ωB97M(2) with measured sublimation enthalpies gives the reaction MoH2(EtCp)2(g) + 4 CH3CH(CH3)OH(g) → Mo(s) + 4 CH3C(CH3)O(g) + 7 C2H4(g) (remark: the same calculation in ωB97M-V missed its lab check) a Δ$_r$H(298 K) of 5.09 eV.

CCSD(T) with measured sublimation enthalpies gives the reaction RuOF4(g) + 3 H2(g) → Ru(s) + H2O(g) + 4 HF(g) a Δ$_r$H(298 K) of -6.49 eV.